{"compound": "H4NI", "space_group": "P4/nmm", "system": "S substituting for I, 1 in 8", "method": "optB86b-vdW", "net spin magnetisation per cell [Bohr magnetons]": 1.001, "max. atomic spin moment ms [Bohr magnetons]": 0.444}